| Formula | Symmetry | System | Theory | Result |
|---|---|---|---|---|
| F6 Hg1 Sn1 | R3̄, No. 148 | - | r²SCAN+rVV10 | bulk modulus B0 32 GPa |
| Cd1 Hg2 Se3 | Cc, No. 9 | - | r²SCANh | magnetic moment per atom 0.00 μ_B/atom |
| B4 Co3 Mn1 | Pm, No. 6 | spin-paired calculation | DFT-r2SCAN | ΔHf -0.23 eV/atom |
| Sr3Sn5 | Cmcm | - | DFT-r2SCAN | calculated band gap Eg 0.00 eV |